formula & space group & functional & result \\
\hline
La2MgCoO6 & R-3 & r2SCAN+U & bulk modulus divided by modulus of rigidity 2.35; longitudinal wave speed c$_L$ 6.28 km s⁻¹; v$_t$ 3.27 km s⁻¹; mean sound velocity v$_m$ 3.66 km s⁻¹; T$_{Debye}$ 483 K; minimum lattice thermal conductivity 1.4 W m⁻¹ K⁻¹ \\
La4SnAsS2 & P2/m & r2SCAN+rVV10 & reflectivity at 450 nm 32 %; reflectivity at 550 nm 29 %; reflectivity at 633 nm 31 %; reflectivity at 650 nm 31 % \\
pyrite-type MgTe$_2$ & Pa$\bar{3}$ & GW (G0W0@r2SCAN) & theoretical minimum direct energy gap 2.18 eV; spectral weight of the quasiparticle peak at the VBM 0.77; Z(CBM) 0.77; theoretical SOC-corrected band gap 2.10 eV; theoretical minimum direct band gap with spin-orbit coupling 2.10 eV \\
Zr$_3$NbRu$_4$ & Pmmm & r²SCAN & 4d orbital population per Zr atom (occupied states) 2.9; centroid of the occupied Zr 4d PDOS (E$_F$ = 0) -3.23 eV; 4d orbital population per Nb atom (occupied states) 4.0; centroid of the occupied Nb 4d PDOS (E$_F$ = 0) -3.36 eV; 4d orbital population per Ru atom (occupied states) 7.3; centroid of the occupied Ru 4d PDOS (E$_F$ = 0) -3.15 eV \\
Li$_2$Cu$_2$PaTe$_4$ & C2/m & r2SCAN+rVV10 & V$_{zz}$(Li) 0.087 ×10²¹ V/m²; Li quadrupolar asymmetry parameter η$_Q$ 0.02; unsigned quadrupole coupling constant (QCC) of Li 0.084 MHz; Li NQR frequency ν$_{NQR}$ (highest line) 0.042 MHz; V$_{zz}$(Cu) 1.24 ×10²¹ V/m²; Cu quadrupolar asymmetry parameter η$_Q$ 0.89 \\
LiLa$_3$SiS$_7$ & P6$_3$ & r²SCAN & theoretical minimum direct energy gap 2.44 eV \\
RbErBeSe3 & Cmcm & r2SCAN+rVV10 & unsigned quadrupole coupling constant (QCC) of Be 0.460 MHz; Be NQR frequency ν$_{NQR}$ (highest line) 0.239 MHz \\
RbYP4O12 & P21/c & r2SCAN shifted to the HSE06 gap & direct absorption edge (α = 1 μm⁻¹) 8.18 eV; theoretical offset of the absorption onset above the band gap 0.61 eV; direct absorption edge (α = 10 μm⁻¹) 8.46 eV; optical absorption coefficient for vertical transitions at a wavelength of 589 nm 0.00 per μm; ideal solar cell efficiency η (thickness L = 0.5 μm, direct absorption) 0.0 % \\